Simulation summary

formula, symmetry, functional, result
CsSrGaH6, F-43m, r2SCAN+rVV10, magnetic moment 0.00 μB/atom
TcCoAlSi, "F-43m, cubic", linear response in PBEsol, electron-phonon coupling λ 0.26